With r2SCAN ΔSCF on r2SCAN+rVV10 geometries, we obtain for an F atom (bonded to Si of the surface; F-surface Si 1.58 Å; one of 2 alike) of the adsorbed product of the step WF5* → WF4* + F* (earlier: WF6 dissociates at its bond to F) on bare β-Si3N4(0001) (coverage 0.67 per nm²) (remark: not checked against measurements; the surface is metastable, as it has a lower form; the product may have lower forms) a core-level F 1s binding-energy shift (relative to F bonded to W in gaseous WF6) of -1.81 eV, an initial-state part of the F 1s shift (relative to F bonded to W in gaseous WF6) of -1.14 eV and a final-state (screening) part of the F 1s shift (relative to F bonded to W in gaseous WF6) of -0.67 eV. With PBEsol, we obtain for the band of the rock of NH2 bonded to Ga (2 modes per cell) at the reacting site before the step N-H* + SiMe3(NMe2) → N-SiMe3* + HNMe2 on (NH2 + H)/GaN(10-10) at full coverage (one NH2 atop each surface Ga, one H atop each surface N) (1.0 nm² cell) (remark: not checked against measurements) an infrared intensity (per cell, field normal to the surface) of 0.7 km/mol. With DD-PBE0 on HSE06 geometries, we obtain for Y_Zr in baddeleyite (ZrO2) (charge +1, spin 1, about C1 symmetry, nucleus: O with 2 Zr at 2.12 to 2.14 Å, 1 O at 2.26 Å and 1 Y at 2.26 Å, 2.65 Å from the atom with the most spin) (remark: a lower, rearranged state exists) an isotropic ¹⁷O hyperfine coupling a of -30.7 MHz, an axial ¹⁷O hyperfine coupling b (A∥ = a + 2b) of -36.4 MHz, a quadrupole coupling eQVzz/h of ¹⁷O of -8.36 MHz and a net spin on the atom (in its Voronoi cell) of 0.466 electrons. With optB88-vdW//rev-vdW-DF2, we obtain for the reaction AlH3(N(CH3)3)* → AlH3* + N(CH3)3* on Al-terminated RuAl(100) precovered with 2.5 (EtCp) per nm² (1.61 nm² cell) (remark: the same calculation in rev-vdW-DF2 missed its lab check on clean surfaces' barriers; the barrier may be too high, as the path starts above the reactants' lowest state; the layer rearranges into a higher form than its reference, and a lower one may exist; the search may have missed a lower arrangement of the layer; only an estimate, as no saddle converged; the clean surface's cell may differ in width) an energy of the transition state less that on the clean surface, both relative to the gas of 0.43 eV. With r2SCAN+rVV10, we obtain for one Co atom adsorbed on two Mo monolayers grown pseudomorphically on Ta(110) (remark: not checked against measurements; the added element's arrangement is assumed) a hopping diffusion barrier in the easiest direction of 0.422 eV. With PBEsol on HSE06 geometries, we obtain for a nearest-neighbor Hf_Ge–Hf_Ge pair in quartz-type GeO2 (charge +1, spin 1/2, about C1 symmetry, nucleus: Ge with 4 O at 1.72 to 1.75 Å, 3.68 Å from the atom with the most spin) (remark: a lower, rearranged state exists; the sign means little, as η is near 1) a quadrupole coupling eQVzz/h of ⁷³Ge of 16.4 MHz. Calculations on an In atom (bonded to 5 O; 2.63 Å from the defect) at interstitial H (charge -1; as a hydroxyl; nearest metals Ga at 2.4 Å, Ga at 2.4 Å, Ga at 2.5 Å, In at 2.6 Å and Ga at 3.1 Å) in non-crystalline In-Ga oxide of metal composition In:Ga = 1:2 with r²SCAN (remark: not checked against measurements; a learned potential made the glass; metals trap two of the electrons, and in HSE06 such forms are almost never as stable as charge +1; includes a lasting rearrangement of the glass; without the cell's charged background, about 0.2 eV higher per unit of positive charge; with the core hole its sign may differ) yield an initial-state In 1s binding-energy shift (relative to its element's mean in the defect-free film) of -0.19 eV and an initial-state In 1s binding-energy shift (relative to the same atom without the defect) of 0.12 eV. With r2SCAN+rVV10//rev-vdW-DF2, we obtain for CHCHCCCH* on Co/Si-terminated CoSi2(110) (remark: the same calculation in rev-vdW-DF2 missed its lab check; the surface itself rearranges) a formation energy (against CH4(g) and H2(g)) of 6.73 eV.